Mo(110) (clean surface), reaction MoOF4 → MoOF3* + F* at a full inhibitor layer of aniline (bound by aniline → C6H6N* + ½ H2; 2.6 per nm²), less one molecule per cell,, 1.54 nm² cell, gas at 10 Pa / transition-state theory on optB88-vdW//r²SCAN+rVV10 (remark: not checked against measurements; from a constrained structure, not a true saddle; its electronic state is in doubt; with estimated vibrations) / log10 kr (reverse reaction, kr in s⁻¹) at 400 °C 13.1
a-Al2O3 with a surface OH coverage of 7.2 per nm², reaction OH* + triazole → C2H2N3* + H2O (triazole = 1,2,4-triazole), 1.11 nm² cell, gas at 10 Pa / transition-state theory on optB88-vdW//r²SCAN+rVV10 (remark: r2SCAN+rVV10 missed its lab check on sticking probabilities; a lower path may exist; one patch of a glass that a learned potential made; other bonds change too; the slab has a lower form) / log10 kr (reverse reaction, kr in s⁻¹) at 250 °C 11.7 / log10 of the reaction probability per surface collision at 250 °C -4.4